First-principles data

We ran GAM on Mo substituting for W in TiWP2 (P-3m1) (1 in 9) (remark: doubtful: it relaxed to a cell whose proportions differ from the given one's by over 8%) and found that its density of states within about 0.4 eV of the Fermi level is 0.346 states/eV per atom.

When indium substituting for copper (In_Cu) in L12 AuCu3 (with 16.7% indium) is calculated with r2SCAN+SOC, the density of states within about 0.4 eV of the Fermi level is 0.282 states/eV per atom.

When ordered Hf0.25Ti0.75MoN (I4mm) is calculated with r²SCAN, the density of states within about 0.4 eV of the Fermi level is 0.499 states/eV per atom, the shear modulus (Hill average) is 143.1 GPa, the Young's modulus (Hill average) is 363.1 GPa, the energy of mixing from HfMoN and TiMoN in the P4/nmm structure is 16.18 meV/atom, the Poisson's ratio (Hill average) is 0.269 and the longitudinal speed of sound in a polycrystal is 7.232 km/s.

We ran r2SCAN+rVV10 on VPd2NiGe2 (P21/m) and found that its density of states within about 0.4 eV of the Fermi level is 0.589 states/eV per atom.